Simulation summary

Crystal; System; Functional; Remark; ¹¹⁵In C_Q [MHz]; Electric field gradient asymmetry parameter
am-InGaZnO4; "In atom (bonded to 5 O; 3.71 Å from the defect) at interstitial H (charge -1; as H on metal; nearest metals Zn at 1.6 Å, Zn at 1.7 Å, Ga at 2.5 Å, Ga at 2.8 Å and In at 3.5 Å)"; r2SCAN; "such values missed their lab check, which had only other elements; a learned potential made the glass; usually not the lowest form at this charge; includes a lasting rearrangement of the glass"; 187; 0.31